Compound; Symmetry; Case; Theory; Remark; Result
LiV₂O₄; No. 74; -; r2SCAN+U; -; net magnetic moment 0.43 μB per atom
CoSnGe; No. 26; -; r2SCAN; -; "density 7.72 g/cm³; energy above competing phases 73 meV/atom; cohesive energy 3.95 eV/atom; states at Fermi level 0.22 per eV per atom"
Ti₂RuO₆; No. 14; -; LAK; -; density 5.02 g/cm³
CoFe₃In₃SnO₁₂; No. 186; -; HSE06; -; theoretical band gap 2.73 eV
BiCu₃SnS₄; No. 6; -; r2SCAN+rVV10; -; formation energy -0.33 eV per atom
Ca4Y4Mn2Fe3Zr3O24; Cc; (001) surface; r2SCAN; may be polar; surface energy 1.44 J/m²
SrMg₂O₃; No. 25; -; r2SCAN; -; theoretical band gap 3.20 eV
MgAu2S2; P-1; -; r2SCAN+rVV10; -; volume 21.6 Å³ per atom
Hf₂Mn₄Al₃C₃; No. 63; double counting: fixed, bands: r2scan, kelvin: 600; r2SCAN+DMFT at 600 K with a fixed double counting, paramagnetic; -; "paramagnet's gap by DMFT 0.0 eV; mass enhancement by DMFT 1.42; electronic heat capacity coefficient γ by DMFT, per formula unit 22.0 mJ/(mol K²); paramagnet's largest lasting local moment along one axis by DMFT 0.39 μB; largest instantaneous local moment along one axis by DMFT 1.97 μB"
YFeBC; No. 26; -; r2SCAN; -; formation energy -0.32 eV per atom
K₂CuBi (100) surface; No. 63; -; r2SCAN; -; surface energy 0.21 J/m²
InAl₂BS₆; No. 144; -; r2SCAN; -; "shear modulus 27 GPa; Young's modulus 67 GPa"
Bi₂UO₆ (211̄) surface; No. 14; -; r2SCAN; -; ionization potential 6.46 eV
Y₂FeNi; No. 109; -; r2SCAN; -; formation energy -0.11 eV per atom
Ti6Co16Si7; Fm-3m; -; r2SCAN; -; "density 6.97 g/cm³; energy above competing phases 69 meV/atom; cohesive energy 5.24 eV/atom; states at Fermi level 0.51 per eV per atom"
ZnVO₃; No. 15; -; spin-polarised G0W0@HSE06 (with r2SCAN+U's spin-orbit coupling added); -; "splitting of the conduction edge between the spins by G0W0 from HSE06 with spin-orbit coupling 0.50 eV; band gap by G0W0 from HSE06 with spin-orbit coupling 2.12 eV; margin from the conduction edge up to the lowest empty d level by G0W0 from HSE06 with spin-orbit coupling 0.00 eV"
CoTa₂O₇; No. 12; -; r2SCAN+U+rVV10; -; "largest atomic moment 0.88 μB; magnetisation 0.00 T; lead of parallel spins over the best other order -4 meV per magnetic atom"
NbIn₅Al; No. 63; -; r2SCAN; -; net magnetic moment 0.00 μB per atom
orthorhombic LaInO₃; -; -; G0W0 with the Bethe-Salpeter equation (from r2SCAN); -; "theoretical optical gap by G0W0 and the Bethe-Salpeter equation 4.47 eV; energy of the lowest direct exciton by G0W0 and the Bethe-Salpeter equation 4.47 eV; theoretical binding energy of the exciton that the optical gap counts 0.26 eV"
LaCo₄B; No. 191; -; r2SCAN; -; "shear modulus 61 GPa; Young's modulus 160 GPa"
Pb3ZrO5; P21/c; -; r2SCAN+rVV10; -; volume 17.1 Å³ per atom
Hf₄PtSi₅; No. 12; -; r2SCAN; -; volume 16.3 Å³ per atom
CaNb2S6; Pbcn; -; r2SCAN; -; formation energy -1.26 eV per atom
Ba₃HfO₅; No. 71; -; r2SCAN; -; "density 6.90 g/cm³; energy above competing phases 58 meV/atom; cohesive energy 6.18 eV/atom"
Mo2Te3; P21/m; -; r2SCAN+rVV10; -; "density 8.22 g/cm³; energy above competing phases 182 meV/atom; cohesive energy 4.02 eV/atom; states at Fermi level 0.30 per eV per atom"
ordered In₀.₅Al₁.₅S₃; No. 144; -; r2SCAN; -; formation energy -1.12 eV per atom
YPtTiTe₅; No. 11; -; r2SCAN+rVV10; -; volume 27.6 Å³ per atom
TiCrSi₂; No. 31; -; r2SCAN; -; "largest atomic moment 2.30 μB; magnetisation 0.42 T; size of the spin polarisation at Fermi level 38 %; lead of parallel spins over the best other order 27 meV per magnetic atom"
Y4O5; I4cm; -; r2SCAN; the magnetic order is undecided; "largest atomic moment 0.09 μB; magnetisation 0.08 T"
CdFe2Mo2O10; P21/c; -; r2SCAN+U; -; "shear modulus 40 GPa; Young's modulus 104 GPa"
In₂MoO₅; No. 14; -; HSE06; -; formation energy -1.67 eV per atom
La₂Fe₃Sn₅; No. 128; -; r2SCAN; the magnetic order is undecided; net magnetic moment 0.57 μB per atom